{"formula": "lithium calcium silver fluoride LiCa2AgF6", "sg": "R3, no. 146", "xc": "PET-MAD-S 1.6 (machine-learned potential)", "lowest optical-branch frequency at the BZ center (negative for an imaginary mode) [cm⁻¹]": 65.04}
{"formula": "cobalt indium nitride Co3InN", "sg": "Pm-3m, no. 221", "case": "fixed Co3PdN cell", "xc": "BEEF-vdW", "net spin moment [μ_B/atom]": 0.6}
{"formula": "scandium indium aluminum nitride Sc2InAlN4", "sg": "P2/m, no. 10", "xc": "evGW0@PBEsol", "theoretical minimum direct energy gap [eV]": 2.994}
{"formula": "GaAlIn3Sc3N8", "sg": "P2/m, no. 10", "xc": "PBEsol", "Voigt–Reuss–Hill shear modulus [GPa]": 112.8, "Young's modulus (Voigt–Reuss–Hill average) [GPa]": 285.4, "maximum zone-centre vibrational frequency of the computational cell [cm⁻¹]": 639.4, "ΔH_mix relative to Sc3In3Ga2N8 (P2/m) and Sc3In3Al2N8 (P2/m) [meV atom⁻¹]": 0.278, "isotropic Poisson ratio (VRH)": 0.266, "polycrystalline longitudinal sound velocity [km/s]": 7.426}
{"formula": "In2CH2", "sg": "P-3m1", "xc": "HSE06", "lowest optical-branch frequency at the BZ center (negative for an imaginary mode) [cm⁻¹]": 107.3}
{"formula": "titanium nickel gallium carbide Ti4NiGaC2", "sg": "P-6m2, no. 187", "xc": "HSE06", "remark": "without LO-TO splitting", "maximum zone-center phonon frequency (no LO-TO splitting) [cm⁻¹]": 639}
{"formula": "B2PAs", "sg": "I-42d, no. 122", "case": "ε_biax = +0.8% in the (100) plane", "xc": "PBEsol on HSE06 bands + SOC", "direction-averaged μe at 300 K [cm2/V·s]": 1926, "mean μe in the strained plane at 300 K [cm2/V·s]": 2666, "electron mobility perpendicular to the strained plane at 300 K [cm2/V·s]": 446.8, "direction-averaged hole drift mobility at 300 K [cm2/V·s]": 2561, "300 K average hole mobility in the plane of the applied strain [cm2/V·s]": 2770, "mobility of holes along the normal to the strained plane at T = 300 K [cm2/V·s]": 2143}
{"formula": "Sn2ZrS2Se4", "sg": "P-3m1, no. 164", "xc": "rVV10", "remark": "without LO-TO splitting", "maximum zone-center phonon frequency (no LO-TO splitting) [cm⁻¹]": 300}